Calculated properties

- orthorhombic ordered Na0.5Li0.5Cl [Amm2]: r²SCAN+D3(BJ)-ATM highest Gamma-point phonon wavenumber of the calculated cell 297.9 cm^-1
- rhombohedral ordered Si0.25Ge0.75 [R-3m]: MACE-MPA-0 (machine-learned potential) V/N 22.6 A^3/atom
- orthorhombic ordered Mg3In0.5Al0.5 [Amm2]: r2SCAN meta-GGA V/N 21.6 A^3/atom
- HfFeGa5 [P4/mmm]: HSE12s calculated E_g 0.00 eV
- cubic Sr2AgAl [Fm-3m]: HSE06 hybrid DFT calculated E_g 0.00 eV
- monoclinic Ta2NbGeSi5 [C2]: OFR2 near-Fermi-level density of states (DOS, window half-width ≈ 0.2 eV) 0.358 states/eV per atom
- rhombohedral CaNiF6 [R-3], +4.5% strain applied along the [1-100] axis: GGA-PBEsol lowest optical phonon frequency at Γ (imaginary shown as negative) 98.01 cm^-1, mean electronic dielectric constant ε_∞ 2.890, long-wavelength refractive index n_∞ averaged over polarisation directions 1.700
- rhombohedral NiPtF6 [R-3], +1.5% biaxial strain in (10-10), no Poisson relaxation: HSE06 hybrid DFT (remark: without LO-TO splitting) highest-frequency Γ mode without LO–TO splitting 637 cm^-1
- monoclinic CsAuTe2Se [C2/c]: GGA-PBEsol (remark: doubtful) mean electronic dielectric constant ε_∞ 13.46, long-wavelength refractive index n_∞ averaged over polarisation directions 3.669
- cubic strontium fluorosilicate [Fm-3m]: SevenNet-0 (machine-learned potential) formation energy from the elements -3.47 eV atom⁻¹
- Si6GeCSn4 [C2], +1.2% biaxial strain in the (001) plane: HISS (remark: doubtful) calculated E_g 0.40 eV
- hcp In [P63/mmc]: GGA-PBEsol (remark: without LO-TO splitting) highest-frequency Γ mode without LO–TO splitting 123 cm^-1
- monoclinic Li4AgAu3Se4 [C2/m]: r2SCAN meta-GGA (remark: doubtful: it relaxed to a cell whose proportions differ from the given one's by over 8%) V/N 21.9 A^3/atom
- In3Al2As3P2 [R3m]: r2SCAN meta-GGA formation energy from the elements -0.47 eV atom⁻¹
- monoclinic ordered WGe0.5Si1.5 [C2]: optB88-vdW near-Fermi-level density of states (DOS, window half-width ≈ 0.2 eV) 0.371 states/eV per atom
- monoclinic NiCu5 [P2/m]: HSE06 hybrid DFT V/N 11.7 A^3/atom